compound & system & method & remark & result \\
\hline
Ru substituting for one Ti atom at a depth of 1.3 Å in Al-terminated γ-TiAl(110) & indices of the four-atom cell & BEEF-vdW on rescaled rev-vdW-DF2 geometries & the same calculation in rev-vdW-DF2 missed its lab check on pure metals & substitution energy of Ru for Ti relative to bulk Ru and bulk Ti -0.49 eV; solute segregation energy (zero at the corresponding site 4.2 Å deep, negative where this site is more stable) -0.46 eV \\
As substituting for one Rh atom in the outermost plane of stepped Rh(211) & - & r²SCAN+rVV10 on rescaled rev-vdW-DF2 geometries & the same calculation in rev-vdW-DF2 missed its lab check on pure metals; the slab may have a lower magnetic state & E$_{form}$(As_Rh) with respect to AsH$_3$(g) − 3/2 H$_2$(g) and solid Rh -3.17 eV; solute segregation energy (zero at the corresponding site 4.5 Å deep, negative where this site is more stable) -2.54 eV \\